Computed values

| formula | case | theory | remark | +7/+6 thermodynamic transition level with respect to the VBM of bixbyite In2O3 [eV] |
|---|---|---|---|---|
| C on O's site with added H near the interface of amorphous Al2O3 on bixbyite In2O3(001) | 0.4 Å into the amorphous Al2O3 from interface 1 | r²SCAN | one site in one model; a metastable level in HSE06; the passivant doesn't stay bonded at the defect; a nearby site is lower; a lower state of another sort isn't counted; includes a wider rearrangement of the stack; an unsure charge correction; its depth differs with its charge; the same calculation in HSE06 missed its lab check | 1.18 |